We ran r²SCAN on the La-Y-Ag compound LaY3Ag4 (P4/mmm, tetragonal) and found that its interband part of Im ε(ω) at a photon energy of 0.5 eV is 58, its interband part of Im ε(ω) at a photon energy of 0.75 eV is 45, its interband part of Im ε(ω) at a photon energy of 1 eV is 29, its interband part of Im ε(ω) at a photon energy of 1.25 eV is 12, its interband part of Im ε(ω) at a photon energy of 1.5 eV is 9.5 and its interband part of Im ε(ω) at a photon energy of 2 eV is 6.9.

We ran r²SCAN on dysprosium cobalt indium germanide (Dy7Co4InGe12) (P4/m, tetragonal) and found that its interband part of Im ε(ω) at a photon energy of 3 eV is 17 and its interband part of Im ε(ω) at a photon energy of 5 eV is 11.

When pilsenite (Bi4Te3) (R-3m, rhombohedral) is calculated with r2SCAN+rVV10, the interband part of Im ε(ω) at a photon energy of 3 eV is 13 and the interband part of Im ε(ω) at a photon energy of 5 eV is 2.6.

We ran r²SCAN on the Cu-Ag-Au-Zn compound Cu2AgAu2Zn2 (C2/m, monoclinic) and found that its interband part of Im ε(ω) at a photon energy of 3 eV is 7.9 and its interband part of Im ε(ω) at a photon energy of 5 eV is 4.6.